First-principles data

According to HSE06 (relaxed in HSE06), the fluorine-on-oxygen substitutional defect in amorphous indium-gallium-zinc oxide (In:Ga:Zn molar ratio of 3:1:1) (parent site O, CN = 4: Zn (2.07 Å), In (2.12, 2.16, 2.22 Å)) (remark: a learned potential made the glass; not checked against measurements; one site in one model) has a Fermi level, counted upwards from the conduction band minimum, at which the ion takes two electrons and parts into a neutral O vacancy and a distant ion (charge +1) of 0.64 eV.

According to HSE06 (relaxed in HSE06), Cl on O's site in amorphous InGaZnO4 of low density (5.24 g/cm³) (at an O site originally bonded to Ga at 1.84 Å, Ga at 1.84 Å, Zn at 2.04 Å) (remark: a learned potential made the glass; not checked against measurements; one site in one model) has a Fermi level, counted upwards from the conduction band minimum, at which the ion takes two electrons and parts into a neutral O vacancy and a distant ion (charge +1) of 0.09 eV.

According to HSE06, Cl_O in amorphous In-Ga oxide (In:Ga = 1:5) (site: O, original coordination: 4 Ga (1.89, 1.93, 2.06, 2.28 Å)) (remark: a learned potential made the glass; not checked against measurements; one site in one model; includes a lasting rearrangement of the glass; a lower form of another sort isn't counted) has a Fermi level, counted upwards from the conduction band minimum, at which the ion takes two electrons and parts into a neutral O vacancy and a distant ion (charge +1) of 0.10 eV.

According to HISS, Cl_O in amorphous Ga-Zn oxide (Ga:Zn = 1:5) (site: O, original coordination: 4 Zn (1.90, 1.95, 1.99, 2.06 Å)) (remark: a learned potential made the glass; not checked against measurements; one site in one model) has a Fermi level, counted upwards from the conduction band minimum, at which the ion takes two electrons and parts into a neutral O vacancy and a distant ion (charge +1) of 0.04 eV.

At the HISS level, Cl_O in amorphous In-Zn oxide (In:Zn = 1:2) (O site, d(O–Zn) = 1.92, 1.99, 2.08 Å and d(O–In) = 2.10 Å in the defect-free cell) (remark: a learned potential made the glass; not checked against measurements; one site in one model) shows a Fermi level, counted upwards from the conduction band minimum, at which the ion takes two electrons and parts into a neutral O vacancy and a distant ion (charge +1) of 0.33 eV.

According to HSE06 (relaxed in HSE06), F on O's site in amorphous In-Ga oxide (In:Ga = 1:2) (at an O site originally bonded to Ga at 1.79 Å, Ga at 1.83 Å) (remark: a learned potential made the glass; not checked against measurements; one site in one model; a lower form exists) has a Fermi level, counted upwards from the conduction band minimum, at which the ion takes two electrons and parts into a neutral O vacancy and a distant ion (charge +1) of -0.19 eV.

According to DD-PBE0, F on O's site in amorphous In-Ga-Zn oxide (In:Ga:Zn = 3:2:1) (at an O site originally bonded to Ga at 1.87 Å, Zn at 2.04 Å, Zn at 2.09 Å, In at 2.10 Å) (remark: a learned potential made the glass; not checked against measurements; one site in one model; includes a lasting rearrangement of the glass) has a Fermi level, counted upwards from the conduction band minimum, at which the ion takes two electrons and parts into a neutral O vacancy and a distant ion (charge +1) of 0.32 eV.

According to DD-PBE0, the fluorine-on-oxygen substitutional defect in amorphous indium-gallium-zinc oxide (In:Ga:Zn molar ratio of 4:1:1) (site-averaged value) (remark: a learned potential made the glass; not checked against measurements; the sites that gave a value needn't be typical; some of the neutral vacancies are shallow in r2SCAN, and may ionise in a larger cell) has a Fermi level, counted upwards from the conduction band minimum, at which the ion takes two electrons and parts into a neutral O vacancy and a distant ion (charge +1) of 0.54 eV.

According to DD-PBE0, the fluorine-on-oxygen substitutional defect in amorphous indium-gallium-zinc oxide (In:Ga:Zn molar ratio of 1:4:1) (O site, d(O–Ga) = 1.82, 2.03, 2.18 Å and d(O–In) = 2.34 Å in the defect-free cell) (remark: a learned potential made the glass; not checked against measurements; one site in one model) has a Fermi level, counted upwards from the conduction band minimum, at which the ion takes two electrons and parts into a neutral O vacancy and a distant ion (charge +1) of -0.32 eV.

At the HSE06 level, chlorine substituting for oxygen in amorphous Ga2O3 (at the oxygen site whose three bonds to gallium measured 1.81, 1.89 and 1.90 Å before defect formation) (remark: a learned potential made the glass; not checked against measurements; one site in one model; includes a lasting rearrangement of the glass) shows a Fermi level, counted upwards from the conduction band minimum, at which the ion takes two electrons and parts into a neutral O vacancy and a distant ion (charge +1) of -0.35 eV.

According to HISS, F on O's site in amorphous In-Ga-Zn oxide (In:Ga:Zn = 5:1:6) (at an O site originally bonded to Zn at 1.97 Å, In at 2.05 Å, In at 2.12 Å, Zn at 2.33 Å) (remark: a learned potential made the glass; not checked against measurements; one site in one model; includes a lasting rearrangement of the glass) has a Fermi level, counted upwards from the conduction band minimum, at which the ion takes two electrons and parts into a neutral O vacancy and a distant ion (charge +1) of -0.08 eV.